DFT results

formula	space group	case	theory	remark	result
carbon (C)	Fd-3m	substitutional oxygen dopant next to a substitutional boron dopant (O<sub>C</sub>–B<sub>C</sub>), most stable configuration of each charge state	hybrid DFT (HSE06)	the spin is unsure	acceptor ionization energy (0/-) 3.57 eV; shift per unit pressure of the (0/-1) defect level measured from the valence band edge, E<sub>T</sub> − E<sub>V</sub> 11 meV/GPa; d[E<sub>C</sub> − ε(0/-1)]/dP -6 meV/GPa
hafnon (hafnium silicate)	-	cadmium replacing silicon (Cd<sub>Si</sub>)	r²SCAN with HSE06 band edges	may be too deep; the host's gap may be too narrow; the carriers probably lie mostly on the host's atoms	(2+/+) CTL above the VBM 0.86 eV; (2+/+) CTL below the CBM 6.38 eV
fluorite calcium fluoride	-	sodium replacing calcium next to lanthanum replacing calcium (Na<sub>Ca</sub>–La<sub>Ca</sub>), most stable configuration of each charge state	hybrid DFT (HSE06)	not checked against measurements	(+/0) CTL above the VBM 0.81 eV; shift per unit pressure of the (+1/0) defect level measured from the valence band edge, E<sub>T</sub> − E<sub>V</sub> -11 meV/GPa; d[E<sub>C</sub> − ε(+1/0)]/dP 87 meV/GPa
quartz (silica)	P3<sub>2</sub>21	copper interstitial next to carbon replacing oxygen (Cu<sub>i</sub>–C<sub>O</sub>), N↑ − N↓ equivalent to 0 μB at q = +3 and 1 μB at q = +2, higher-lying local minimum at q = +2	HISS	the same atoms are lower as another defect; the pair isn't bound at some charges; an unsure charge correction; this method missed its lab check	(3+/2+) CTL above the VBM 1.85 eV; (3+/2+) CTL below the CBM 7.13 eV